{"compound": "trigonal Ba(IO₃)₂", "space_group": "P3̄", "method": "diffusion Monte Carlo on cohesion (with LDA's fixed nodes, against r2SCAN)", "DMC correction to the cohesive energy [eV/atom]": -0.12}
{"compound": "orthorhombic B₃AsP₂", "space_group": "Imm2", "method": "diffusion Monte Carlo on cohesion (with LDA's fixed nodes, against r2SCAN+rVV10)", "DMC correction to the cohesive energy [eV/atom]": -0.19}
{"compound": "rhombohedral Ca₃SbP", "space_group": "R3c", "method": "diffusion Monte Carlo on cohesion (with LDA's fixed nodes, against r2SCAN)", "DMC correction to the cohesive energy [eV/atom]": -0.21}
{"compound": "monoclinic Sr₃C₄Te", "space_group": "C2/m", "method": "diffusion Monte Carlo on cohesion (with LDA's fixed nodes, against r2SCAN+rVV10)", "DMC correction to the cohesive energy [eV/atom]": -0.15}
{"compound": "orthorhombic Cs₉(CN)₂I₇", "space_group": "Immm", "method": "diffusion Monte Carlo on cohesion (with LDA's fixed nodes, against r2SCAN)", "DMC correction to the cohesive energy [eV/atom]": 0.17}
{"compound": "orthorhombic BaSi₂", "space_group": "Pnma", "method": "diffusion Monte Carlo on cohesion (with LDA's fixed nodes, against r2SCAN)", "DMC correction to the cohesive energy [eV/atom]": -0.12}
{"compound": "rhombohedral Mg₃Be₄As₄Se", "space_group": "R3̄m", "method": "diffusion Monte Carlo on cohesion (with LDA's fixed nodes, against r2SCAN+rVV10)", "DMC correction to the cohesive energy [eV/atom]": -0.31}
{"compound": "triclinic Sb₅B₂₄O₂N₂₂Br₆F", "space_group": "P1", "method": "diffusion Monte Carlo on cohesion (with LDA's fixed nodes, against r2SCAN+rVV10)", "DMC correction to the cohesive energy [eV/atom]": -0.13}
{"compound": "chalcopyrite BeSiAs₂", "space_group": "I4̄2d", "method": "diffusion Monte Carlo on cohesion (with LDA's fixed nodes, against r2SCAN+rVV10)", "DMC correction to the cohesive energy [eV/atom]": -0.22}
{"compound": "tetragonal SrBeI₄", "space_group": "I4₁/a", "method": "diffusion Monte Carlo on cohesion (with LDA's fixed nodes, against r2SCAN)", "DMC correction to the cohesive energy [eV/atom]": 0.03}
{"compound": "monoclinic Cs₃SiTe₃", "space_group": "C2/m", "method": "diffusion Monte Carlo on cohesion (with LDA's fixed nodes, against r2SCAN)", "DMC correction to the cohesive energy [eV/atom]": 0.13}
{"compound": "Y2O2(CN2)", "space_group": "P-3m1", "method": "diffusion Monte Carlo on cohesion (with LDA's fixed nodes, against r2SCAN)", "DMC correction to the cohesive energy [eV/atom]": 0.10}
{"compound": "Si2B11P", "space_group": "Cmc21", "method": "diffusion Monte Carlo on cohesion (with LDA's fixed nodes, against r2SCAN)", "DMC correction to the cohesive energy [eV/atom]": -0.13}
{"compound": "tetragonal Cs₃SI", "space_group": "P4/nmm", "method": "diffusion Monte Carlo on cohesion (with LDA's fixed nodes, against r2SCAN)", "DMC correction to the cohesive energy [eV/atom]": 0.11}
{"compound": "hexagonal CaTe", "space_group": "P6₃/mmc", "method": "diffusion Monte Carlo on cohesion (with LDA's fixed nodes, against r2SCAN)", "DMC correction to the cohesive energy [eV/atom]": 0.02}
{"compound": "Be2C", "space_group": "Fm-3m", "method": "diffusion Monte Carlo on cohesion (with LDA's fixed nodes, against r2SCAN+rVV10)", "DMC correction to the cohesive energy [eV/atom]": -0.39}